DFT results

Crystal & Case & Functional & Remark & Result \\
\hline
Ge(111) with a monolayer of H (one on each outermost Ge atom) & etch step (*Ge)GeHCl2 + H2O(g) → *GeH + GeHCl2(OH)(g) (H2O breaking the last Ge-Ge back bond), lateral cell size: 1.25 nm² & r²SCAN+rVV10 & - & zero-point correction to the activation barrier (from the adsorbed state) -0.03 eV; zero-point correction to the transition-state energy (relative to the separated reactants) 0.02 eV; zero-point correction to the adsorption energy before reaction 0.04 eV; zero-point correction to the reaction energy (from the separated reactants to the separated products) -0.02 eV \\
α-cristobalite SiO2(101) with 4.9 NH2 per nm² & etch step (*O)2Si(OH)2 + H2O(g) → (*O)Si(OH)3 + *OH (H2O breaking the Si-O back bond; once the site has reacted with 1 H2O), 1.63 nm² cell & r²SCAN+rVV10 & the surface is metastable, as it has a lower form & zero-point correction to the activation barrier (from the adsorbed state) -0.06 eV; zero-point correction to the transition-state energy (relative to the separated reactants) 0.05 eV; zero-point correction to the adsorption energy before reaction 0.11 eV; zero-point correction to the reaction energy (from the separated reactants to the product) 0.10 eV \\
amorphous InGaZnO4 with 6.9 OH per nm² & etch step *Zn + *OH + HF(g) + NH3(g) → *Zn-F + H2O(g) + NH3(g) (HF turning OH into H2O, with NH3 as the proton's relay, with its F going to Zn), 1.16 nm² cell & r²SCAN+rVV10 & one patch of a glass that a learned potential made; the saddle covers only a later part of the step; the surface is metastable, as it has a lower form & zero-point correction to the activation barrier (from the start of the path) -0.08 eV; zero-point correction to the transition-state energy (relative to the separated reactants) 0.15 eV \\
hydroxylated rutile SnO$_{2}$(110) with 4.7 terminal OH and 4.7 bridging OH per nm² & reaction O-H* + O-GaEt2* → (O)2GaEt* + C2H6 (later ligand exchange; following O-H* + GaEt3 → O-GaEt2* + C2H6; the grafted Ga is bonded to one O and one OH of the surface), 1.29 nm² simulation cell & r²SCAN+rVV10 & other bonds change too; sensitive to the slab's thickness & zero-point correction to the activation barrier -0.11 eV; zero-point correction to the reaction energy (to the separated products) -0.03 eV \\
ZnF$_{2}$(110) facet & ligand transfer F* + SnCl4 → Cl* + SnFCl3, which hands Cl to a top Zn atom (originally bonded to 5 F), in-plane supercell area: 1.65 nm2 & r²SCAN+rVV10 & - & zero-point correction to the activation barrier (from the adsorbed state) 0.01 eV; zero-point correction to the transition-state energy (relative to the separated reactants) 0.03 eV; zero-point correction to the adsorption energy before reaction 0.02 eV \\
clean Si0.5Ge0.5(001)-2×1, strained to the lattice of Si (−2.0%) & reaction Si2H6(g) → Si2H5* + H* (dissociative adsorption; Si2H5 goes to the Ge atom and H to the Si atom) at the two atoms of one dimer (bare Si and bare Ge), 2.36 nm² cell & r²SCAN+rVV10 & one random arrangement of the alloy & zero-point correction to the activation barrier (from the adsorbed state) 0.00 eV; zero-point correction to the transition-state energy (relative to the separated reactants) -0.01 eV; zero-point correction to the adsorption energy before reaction -0.01 eV; zero-point correction to the reaction energy (from the separated reactants to the product) 0.03 eV \\
clean (110) surface of RuO$_{2}$ & etch step CH3Cl(g) → CH3 (on 1 Ru) + Cl (on 1 Ru) (CH3Cl breaking its C-Cl bond), in-plane supercell area: 1.18 nm2 & r²SCAN+rVV10 & r2SCAN+rVV10's magnetism here may be an artefact & zero-point correction to the activation barrier (from the adsorbed state) -0.08 eV; zero-point correction to the transition-state energy (relative to the separated reactants) -0.02 eV; zero-point correction to the adsorption energy before reaction 0.06 eV; zero-point correction to the reaction energy (from the separated reactants to the product) -0.01 eV \\
hydroxylated (001) surface of monoclinic HfO$_{2}$, bearing 7.6 bridging OH groups per square nanometre & reaction O-H* + AlCl3 → O-AlCl2* + HCl (first ligand exchange), 1.06 nm² simulation cell & r²SCAN+rVV10 & - & zero-point correction to the activation barrier (from the adsorbed state) -0.10 eV; zero-point correction to the transition-state energy (relative to the separated reactants) -0.07 eV; zero-point correction to the adsorption energy before reaction 0.03 eV; zero-point correction to the reaction energy (from the separated reactants to the separated products) -0.09 eV \\
clean niobium (110) surface & reaction ZnEt2 → ZnEt* + Et* (dissociative adsorption), 1.23 nm² simulation cell & r²SCAN+rVV10 & - & zero-point correction to the activation barrier (from the adsorbed state) -0.04 eV; zero-point correction to the transition-state energy (relative to the separated reactants) -0.10 eV; zero-point correction to the adsorption energy before reaction -0.05 eV; zero-point correction to the reaction energy (from the separated reactants to the product) -0.05 eV \\